First-principles data

When TaMo₂ [Fd3̄m, No. 227] is calculated with HSE06 (remark: doubtful: it includes the strain energy of another functional's geometry), the formation energy is 0.04 eV/atom.

When IrNi₅ [P6̄2m, No. 189] (under an applied pressure of 16 GPa) is calculated with SevenNet-l3i5 (machine-learned potential), the volume is 10.9 Å³/atom.

When CaNi₄In₂Sn [R3̄m, No. 166] is calculated with r²SCAN (remark: doubtful: it includes the strain energy of another functional's geometry), the formation energy is -0.12 eV/atom.

We ran r²SCAN on In₅Ga₃P₄As₄ [Cm, No. 8] (+0.5% (010) biaxial strain) and found that its energy difference ΔE with respect to the unstrained lattice is 0.516 meV atom⁻¹ and its direction-averaged in-plane stress σip (positive for tension) is 0.708 GPa.